Calculated properties

| formula | symmetry | case | theory | remark | result |
|---|---|---|---|---|---|
| wurtzite ZnO | P63mc | vacancy of Zn next to interstitial H, charge -1, atom: O with 3 Zn at 1.90 Å, 2.1 Å from the defect | PBEsol ΔSCF on r2SCAN geometries | such values missed their lab check | O 1s core-level binding energy shift from the defect-free crystal -1.34 eV |
| monoclinic HfZrO4 | Pc | Ga_Hf–V_O complex, polar orthorhombic phase, Hf and Zr in alternate (001) planes, charge -1, on the O site with 2 Hf at 2.04 to 2.14 Å and 1 Zr at 2.17 Å, atom: O with 1 Ga at 2.14 Å, 2 Zr at 2.17 to 2.22 Å and 1 Hf at 2.23 Å, 2.1 Å from the defect | HSE06 ΔSCF on r2SCAN geometries | such values missed their lab check | oxygen 1s core-electron binding energy minus its value at the same site in the defect-free lattice -0.55 eV; O 1s XPS chemical shift vs. the mean of all oxygen sites in the defect-free crystal -0.32 eV |
| hydroxylated monoclinic HfO2(-111), with 2.3 terminal OH and 2.3 bridging OH per nm² | - | O atom (bonded to C) of intact adsorbed tricarbonyl(1,3-cyclohexadiene)ruthenium, coverage 0.76 per nm² | r2SCAN ΔSCF on r2SCAN+rVV10 geometries | not checked against measurements | core-level O 1s binding-energy shift (relative to O bonded to C in gaseous Ru(chd)(CO)3) -0.10 eV; initial-state part of the O 1s shift (relative to O bonded to C in gaseous Ru(chd)(CO)3) 0.74 eV; final-state (screening) part of the O 1s shift (relative to O bonded to C in gaseous Ru(chd)(CO)3) -0.84 eV |
| amorphous In-Ga-Zn-O (In:Ga:Zn = 2:1:3) | - | O atom (neighbours Zn at 1.94 Å (which has 4 O), Zn at 2.02 Å (4 O), In at 2.05 Å (5 O); 2.37 Å from the defect) at interstitial H (charge -1; as H on metal; nearest metals Zn at 1.6 Å, Zn at 1.9 Å, Zn at 2.1 Å, Zn at 2.3 Å and Zn at 3.0 Å) | HSE06 ΔSCF on r2SCAN geometries | not checked against measurements; a learned potential made the glass; usually not the lowest form at this charge; without the cell's charged background, about 0.2 eV higher per unit of positive charge | O 1s chemical shift in binding energy, referenced to the average of all O sites in the defect-free film -0.56 eV |
| a-InGaZnO4 cooled at a rate of 3 × 10¹² K/s | - | O atom (of those within 4 Å) whose 1s level changes most at an O vacancy holding one H (charge -1; with two electrons trapped on metals) | LAK ΔSCF on r2SCAN geometries | not checked against measurements; a learned potential made the glass; without the cell's charged background, about 0.2 eV higher per unit of positive charge; some sites may ionize in a larger cell; some sites include a lasting rearrangement of the glass; most sites are probably less stable than at charge +1 | average O 1s chemical shift from the mean oxygen binding energy in the defect-free film (19 sites) -0.38 eV; O 1s chemical shift with respect to the average O 1s binding energy in the defect-free film, lowest of 19 sites -1.19 eV; maximum ΔE_B(O 1s) over 19 sites, referenced to the mean for O in the defect-free film 0.41 eV |
| alpha-quartz SiO2 | - | C_i center, charge 0, atom: O with 1 C at 1.24 Å, part of the defect | PBEsol ΔSCF on r2SCAN geometries | such values missed their lab check | O 1s core-level binding energy shift from the defect-free crystal -0.43 eV |
| Al2SiO5 on GaN(0001) | - | O atom (bonded to 2 Al at 1.67 to 1.68 Å with an angle of 150°; 3.3 Å into the amorphous Al2SiO5 from the interface at the Ga face (0001) of GaN) in a stack | r2SCAN ΔSCF on HSE06 geometries | atoms' shifts narrowly missed their lab check; one small model of the interface | O 1s core-level shift with respect to the mean binding energy in the a-Al2SiO5 interior -1.61 eV |
| 4H-SiC | - | O_C–V_Si complex, 4H polytype, charge -2, on the Si site with 4 C at 1.88 to 1.89 Å and the C site with 4 Si at 1.88 to 1.90 Å, atom: O with 3 Si at 1.83 Å, part of the defect | HSE06 ΔSCF on r2SCAN geometries | such values missed their lab check | O 1s core-level binding energy shift relative to substitutional O on the C site in charge state +2 -1.76 eV |
| amorphous InGaZnO4 capped with amorphous Al2O3 | - | O atom (bonded to 3 Al at 1.79 to 1.82 Å; 4.4 Å from the defect's centre; 0.8 Å into the amorphous Al2O3 from the interface) at an O vacancy (charge 0; 5.1 Å into the amorphous Al2O3 from the interface) in a stack | HSE06 ΔSCF | atoms' shifts narrowly missed their lab check; one small model of the interface; the band offset between the layers probably has the wrong sign | O 1s binding energy shift relative to the average inside the defect-free amorphous InGaZnO4 0.58 eV |
| rutile SnO2 | P42/mnm | Nb on Sn's site next to a vacancy of Sn, charge -3, atom: O with 2 Sn at 1.92 to 1.95 Å, 2.2 Å from the defect | r2SCAN ΔSCF | such values missed their lab check | O 1s core-level binding energy shift from the defect-free crystal -2.59 eV; O 1s initial-state CLS vs. defect-free bulk -2.65 eV; screening contribution to the O 1s binding-energy shift with respect to the pristine crystal 0.06 eV |
| amorphous SiO2 capped with amorphous Hf0.5Zr0.5O2 | - | O atom (bonded to 2 Si at 1.63 to 1.64 Å with an angle of 129°; 6.0 Å into the amorphous SiO2 from the interface) in a stack | PBEsol ΔSCF on HSE06 geometries | atoms' shifts narrowly missed their lab check; one small model of the interface; includes this model's interface dipole | O 1s core-level shift with respect to the mean binding energy in the a-Hf0.5Zr0.5O2 interior 1.74 eV; initial-state O 1s CLS (vs. a-Hf0.5Zr0.5O2 interior average) 0.08 eV; final-state part of the O 1s CLS (vs. a-Hf0.5Zr0.5O2 interior mean) 1.66 eV |
| amorphous In-Ga oxide (In:Ga = 3:1) | - | O atom (of a hydroxyl; neighbours In at 2.14 Å (which has 6 O), In at 2.25 Å (6 O), In at 2.27 Å (6 O); H at 0.995 Å; 0.99 Å from the defect) at an O vacancy holding two H (charge +2; as one H on metal and a hydroxyl; the missing O was bonded to 1 In and 2 Ga; nearest metals In at 1.8 Å, Ga at 1.8 Å, Ga at 2.7 Å, Ga at 2.9 Å and Ga at 3.5 Å) | HSE06 ΔSCF on r2SCAN geometries | a learned potential made the glass; without the cell's charged background, about 0.2 eV higher per unit of positive charge | O 1s chemical shift in binding energy, referenced to the average of all O sites in the defect-free film 1.35 eV |
| β-Ga2O3 | C2/m | Nb on Ga's site, charge +2, on the Ga site with 6 O at 1.94 to 2.07 Å, atom: O with 1 Nb at 1.90 Å and 2 Ga at 1.91 to 2.09 Å, 1.9 Å from the defect | PBEsol ΔSCF on r2SCAN geometries | such values missed their lab check | oxygen 1s core-electron binding energy minus its value at the same site in the defect-free lattice 1.41 eV; O 1s XPS chemical shift vs. the mean of all oxygen sites in the defect-free crystal 1.19 eV |
| OH-terminated m-ZrO2(-111) (4.5 bridging OH nm⁻²) | - | O atom (bonded to C, and to Zr of the surface; accepting an H bond from O) of intact adsorbed HCOOH, coverage 0.75 per nm² | r2SCAN ΔSCF on r2SCAN+rVV10 geometries | not checked against measurements; at best metastable, as a reacted form is lower; a bond of the surface opens | O 1s CLS vs. C-bonded O in gas-phase HCOOH -3.16 eV; initial-state O 1s chemical shift referenced to C-bonded O in the free HCOOH molecule -0.81 eV; O 1s core-level shift minus its initial-state part, relative to O bonded to C in gas-phase HCOOH -2.35 eV |
| pristine p(2×2)-reconstructed Si(100) with buckled dimers | - | O atom (bonded to C and Ti, and to Si of the surface; one of 2 alike) of intact adsorbed Ti(OMe)4, coverage 0.85 per nm² | HSE06 ΔSCF on r2SCAN+rVV10 geometries | not checked against measurements | core-level O 1s binding-energy shift (relative to O bonded to C and Ti in gaseous Ti(OMe)4) 1.02 eV |
| amorphous Al2O3 capped with amorphous HfO2 | - | O atom (bonded to 1 Al at 1.74 Å and 2 Hf at 1.99 to 2.76 Å; 3.2 Å from the defect's centre; 1.3 Å into the amorphous Al2O3 from the interface) at an O vacancy (charge -2; 0.5 Å into the amorphous Al2O3 from the interface) in a stack | HSE06 ΔSCF | atoms' shifts narrowly missed their lab check; one small model of the interface | ΔBE (O 1s, same atom, with defect minus without) -0.69 eV |